K6O2Se in P-31m / r²SCAN / enthalpy of formation: -1.16 eV per atom
NbPtSe4Sn2Te4 in P2/m / r²SCAN+D3(BJ) / enthalpy of formation: -0.37 eV per atom
InPtZnZr in F-43m / r²SCAN+SOC (remark: doubtful: it includes the strain energy of another functional's geometry) / enthalpy of formation: -0.61 eV per atom
Ca3AgIn2 in P4/mmm / HSE (remark: doubtful: it includes the strain energy of another functional's geometry) / enthalpy of formation: -0.41 eV per atom
C2GePbY6 in Fm-3m / GGA-PBEsol / enthalpy of formation: -0.63 eV per atom
BiSbSc2 in P63/mmc / optB86b-vdW (remark: doubtful: it includes the strain energy of another functional's geometry) / enthalpy of formation: -0.86 eV per atom
PRuTi in P-62m / MACE-MPA-0 (machine-learned potential) / enthalpy of formation: -1.03 eV per atom
HfScTi5Zr in Amm2 / MACE-MPA-0 (machine-learned potential) / enthalpy of formation: 0.04 eV per atom
K2PbW2O8 in R-3m / vdW-DF (remark: doubtful: it includes the strain energy of another functional's geometry) / enthalpy of formation: -2.35 eV per atom
AlCaPt in P-62m / vdW-DF-C09 (remark: doubtful: it includes the strain energy of another functional's geometry) / enthalpy of formation: -0.93 eV per atom
Nb6RhW in I4/mmm / PET-OMAD-S (machine-learned potential) / enthalpy of formation: -0.10 eV per atom
Co3MoSi4 in R3 / PET-OMat-S (machine-learned potential) / enthalpy of formation: -0.43 eV per atom